Task: estimate the r²SCAN result for a sheet of WTe2.
Answer: work function 4.5 eV

Q: What does GGA-PBEsol give for a sheet of BiSbSe2Te?
A: The ionization potential is 5.6 eV.

Task: estimate the PW91 result for RuCoAl2 [No. 139].
Answer: energy of formation -0.6 eV per atom

Q: What does GGA-PBE give for CaMn2Sb2 [No. 164] (at 4 GPa)?
A: The net moment is 0.0 μB per atom.